{"compound": "AgAu₂", "space_group": "Immm", "system": "197Au Mössbauer effect", "method": "r²SCAN", "quadrupole splitting (Au) [mm/s]": -0.28, "field gradient Vzz (Au) [×10²¹ V/m²]": -2.53, "field gradient's asymmetry (Au)": 0.57}